According to rev-vdW-DF2, Ti on Zr's site in free-standing monolayer 1T-ZrSe2 has a most stable charge with Fermi level in mid gap of 0.00 e.